Simulation summary

orthorhombic (Pca2_1) Hf₀.₅Zr₀.₅O₂(001) ferroelectric capacitor with Au(111) electrodes at zero bias, 8 cation planes thick, ordered alloy, fcc Au strained to fit the film, abrupt single-domain model, polarization counted from cubic fluorite, polarized from bottom to top, with one O moved from the film's outermost layer into the electrode at the bottom interface, one per 79 Å², neutral cell by r2SCAN+rVV10 (remark: not checked against measurements; an electrode reconstructed) → Bader electron transfer from the defect to the bottom electrode atoms -0.14, net electrons gained by the top electrode's host atoms from the defect (QTAIM) 0.36, q_Bader of the moved O -0.84 e, depth of the moved O beyond the electrode's first metal plane 1.17 Å
(001)-oriented ferroelectric Hf₀.₅Zr₀.₅O₂ film (Pca2_1) sandwiched between short-circuited ZrN(001) electrodes, 8 cation planes thick, ordered alloy, rock-salt ZrN strained to fit the film, abrupt single-domain model, polarization counted from cubic fluorite, polarized from bottom to top, with one O moved from the film's outermost layer into the electrode at the bottom interface, one per 53 Å², neutral cell by r2SCAN+rVV10 (remark: not checked against measurements; the defect may be spread over several sites) → Bader electron transfer from the defect to the bottom electrode atoms -0.51, net electrons gained by the top electrode's host atoms from the defect (QTAIM) 0.05, q_Bader of the moved O -1.33 e, depth of the moved O beyond the electrode's first metal plane 0.95 Å